{"formula": "tricarbonyl(2,3-dimethylbutadiene)ruthenium adsorbed on amorphous SiO2 with 2.1 OSiMe3 and 2.1 OH per nm²", "case": "coverage 0.69 × 10¹⁴ cm⁻², molecular state", "xc": "rev-vdW-DF2//r2SCAN+rVV10", "remark": "not checked against measurements; one small patch, and a learned potential made the glass; the surface is metastable, as it has a lower form", "E_slab+ads − E_slab − E_ads,free [eV]": -0.65}
{"formula": "atomic H adsorbed on chlorinated monoclinic HfO2(-111), with 2.3 terminal Cl and 6.9 bridging Cl per nm²", "case": "at an adsorbate coverage of 0.76 per square nanometre", "xc": "rev-vdW-DF2//r2SCAN+rVV10", "remark": "not checked against measurements", "E_slab+ads − E_slab − E_ads,free [eV]": -1.05, "E(adsorbate/surface) − E(surface) − ½E(H2) [eV]": 1.38}
{"formula": "SiH2(NEt2)2 adsorbed on Si(110), with one H on each top Si atom", "case": "coverage 0.60 per nm², intact", "xc": "HSE06-D3//r2SCAN+rVV10", "remark": "not checked against measurements", "E_slab+ads − E_slab − E_ads,free [eV]": -0.67}
{"formula": "SiI4 adsorbed at the bare (0001) face of α-Al2O3", "case": "coverage 0.73 × 10¹⁴ cm⁻², molecular state", "xc": "RPBE-D3//r2SCAN+rVV10", "remark": "not checked against measurements; at best metastable, as a reacted form is lower in r2SCAN+rVV10", "E_slab+ads − E_slab − E_ads,free [eV]": -1.00}